Computed values

With r2SCAN meta-GGA, we obtain for an O atom (bonded to 1 In and 2 Ga; 2.50 Å from the defect) at an O vacancy holding two H (charge +2; as one H on metal and a hydroxyl; the missing O was bonded to 3 In and 1 Ga; nearest metals In at 2.1 Å, In at 2.2 Å, Ga at 2.3 Å, In at 2.4 Å and Ga at 3.4 Å) in am-InGaZnO4 (remark: such values missed their lab check; a learned potential made the glass) a ¹⁷O NMR quadrupolar coupling parameter C_Q of 6.39 MHz and a η (EFG) of 0.14.